Simulation summary

Ni2P2O7 (C2/m), (110) surface, 5.0 Å film | HSE06 hybrid DFT (remark: not the ground state) | magnetic moment 0.36 Bohr magnetons per atom
AlTi2C MAX phase, gold-on-titanium substitution, 1 out of 16 | HSE06 hybrid DFT | substitution energy E_sub 3.79 eV